Simulation summary

GaB4As5(1 1 2) (C2, no. 5) by r2SCAN+rVV10 => surface energy σ 1.4 J m⁻²
GeSiS3 (P2_1/c, no. 14) by G0W0 from r2SCAN, before the exciton => computed fundamental gap from G0W0 without electron–hole interaction 3.32 eV
Cu7O4 (R-3m) by r²SCAN => enthalpy of formation -0.5 eV/atom
Na2CaLa2V3O13 (P21/m) by r2SCAN+U => enthalpy of formation -2.8 eV/atom
Ta8MoN15 (C2/m) by r²SCAN => mean atomic volume 13 A^3/atom
Zn15Ni8Sc6 (Fm-3m, no. 225) by r²SCAN => crystallographic density D_x 6.84 g/cm3, decomposition energy (negative if stable) 26 meV atom⁻¹, cohesion energy 3.24 eV/atom, N(E_F) 0.46 per eV per atom
Co8Hf6Sc3 (P4/m, no. 83) by r²SCAN => enthalpy of formation -0.3 eV/atom
Ti3HgS4 (P2, no. 3) by r²SCAN => crystallographic density D_x 5.30 g/cm3, decomposition energy (negative if stable) 67 meV atom⁻¹, cohesion energy 4.68 eV/atom, N(E_F) 0.38 per eV per atom
LiHf2N3 (P-3m1) by r²SCAN => net magnetization 0.0 μB per atom
Y4Sb3O(1 1 1) (P4/nmm, no. 129) by PBEsol => work function Φ 3.7 eV
Na6B2O7(1 0 2) (Pc, no. 7) by r²SCAN => surface energy σ 0.5 J m⁻²
HfLuBa2HO5 (P4/mmm, no. 123) by HSEsol => computed bandgap energy 4.9 eV
MoTi4N5 (I4/m, no. 87) by r²SCAN => K_0 307 GPa
Zr2SrCN2(01-12) (P-3m1, no. 164) by r²SCAN => surface energy σ 1.0 J m⁻²
HfY6GdSi8O28 (P1, no. 1) by r²SCAN => crystallographic density D_x 4.55 g/cm3, decomposition energy (negative if stable) 61 meV atom⁻¹, cohesion energy 6.87 eV/atom
NbKTeO6 (Ima2, no. 46), neutral oxygen vacancy defect by r²SCAN => vacancy-induced Δμ_tot 0.00 Bohr magnetons